Simulation summary

formula	space group	case	functional	result	experiment
orthorhombic AlBN2	Pmm2	at p = 1 GPa	rev-vdW-DF2	calculated Eg (direct) 2.429 eV	-
SnTiTeSSe2	-	two-dimensional crystal, strained +2% along both in-plane axes	DFT (PBE)	ionisation energy 5.6 eV	-
hexagonal ReWS2Se2	P-6m2	-	PBE+D3(BJ)	unit cell dimension a 3.150 Å; lattice constant c 12.63 Å; density 9.054 g cm⁻³; ⟨dNN⟩ 2.472 Å; min. W–1NN distance 2.409 Å; longest W–X distance (X = first-shell neighbor) 2.409 Å	-
4H-SiC	-	relaxed from P63mc	PET-OMat-S (machine-learned potential)	arithmetic mean of the Voigt and Reuss shear moduli 185.2 GPa; E_Hill 430.6 GPa; elastic stiffness coefficient c11 484.9 GPa; elastic stiffness coefficient c12 105.2 GPa; elastic stiffness coefficient c13 49.50 GPa; elastic stiffness coefficient c33 537.1 GPa	Young's modulus 405 GPa (4-layer polytype, ceramic, mixed 4H/6H, powder with 3.36 wt% O, 3.15 g/cm3), C11 502 GPa (hexagonal (4H, 6H), single crystal, one value given for both 4H and 6H), C12 95 GPa (hexagonal (4H, 6H), single crystal, one value given for both 4H and 6H), C13 52 GPa (4H, 300 K), C33 553 GPa (4H, 300 K); SiC (phase not stated): shear modulus 192 GPa (ceramic, armour-grade tile, density 3.154 g/cm3, ultrasonic)